DFT results

rhombohedral Mg₂AlGa₃O₈ (R3̄m) | DFT (LDA) (remark: doubtful: it includes the strain energy of another functional's geometry) | formation energy per atom: -2.75 eV per atom
monoclinic PbBrI (P2₁/m), (100) biaxial strain, ε = -2% | r2SCAN+rVV10 | cell length a: 7.487 angstrom | length of lattice vector b: 4.394 angstrom | length of lattice vector c: 7.597 angstrom | density: 5.913 g cm⁻³ | mean nearest-neighbor separation: 3.090 angstrom | minimum first-shell distance around Pb: 3.037 angstrom
orthorhombic Ta₂SiC (Immm) | r2SCAN+SOC | calculated E_g: 0.00 eV
tetragonal PdPtAgGa (I4/mmm), (001) biaxial strain, ε = -2% | MACE-MPA-0 (machine-learned potential) | V/N: 15.6 A^3/atom